According to B2GP-PLYP-D3(BJ)//ωB97X-D3(BJ), the gas-phase electron-impact dissociative ionization e + GeH(NH2)2 → Ge(NH2)2⁺ + H + 2e (remark: not checked against measurements) has a thermochemical threshold energy at 0 K of 9.76 eV.

At the ωB97M-V//ωB97X-D3(BJ) level, H⁻ production by DEA to gas-phase BH(CO) with B(CO) as the neutral fragment (remark: not checked against measurements) shows a thermochemical threshold energy at 0 K of 3.76 eV.